Simulation summary

| formula | space group | system | functional | remark | isotropic hyperfine parameter a(⁶⁹Ga) [MHz] | b(⁶⁹Ga) (axial hf term, A∥ = a + 2b) [MHz] |
|---|---|---|---|---|---|---|
| wurtzite GaN | P63mc, #186 | Be-Mn pair (Be_{Ga}–Mn_{Ga}), charge -1, spin 2, about Cs symmetry, nucleus: Ga with 4 N at 1.93 to 1.97 Å, 3.13 Å from the atom with the most spin, mean of 2 alike | DD-PBE0 on HSE06 geometries | the isotropic part lacks core polarization | 16.7 | 1.05 |